First-principles data

1. MgP2 [I4122, tetragonal]: DFT-r2SCAN incompressibility 50 GPa
2. Ca2InPt [P4/mmm, tetragonal]: PET-MAD-S 1.6 (machine-learned potential) incompressibility 50 GPa
3. MgNiPdSc [F-43m, cubic]: DFT-PBEsol incompressibility 111 GPa
4. Al4NiPt2Rh [Cmmm, orthorhombic]: DFT-PBEsol incompressibility 196 GPa
5. ordered Sr0.5Ca0.5B2C2 [I422, tetragonal]: DFT-PBEsol incompressibility 137 GPa
6. ordered NbAs0.75P0.25 [C2, monoclinic]: DFT-PBEsol incompressibility 184 GPa
7. ScAgS2 [P-3m1]: DFT (LDA) incompressibility 96 GPa
8. GeNbNi6 [P-6m2, hexagonal]: DFT-PBEsol incompressibility 224 GPa
9. MoNb2Ru [Pmmm, orthorhombic]: vdW-DF2 incompressibility 195 GPa
10. AgFe4Pd6Zn [I4/mmm, tetragonal]: SevenNet-0 (machine-learned potential) incompressibility 165 GPa
11. Ti3N [R-3c]: DFT-HSE06 incompressibility 178 GPa
12. Co2CrMnTa2 [C2/m, monoclinic]: SevenNet-0 (machine-learned potential) incompressibility 183 GPa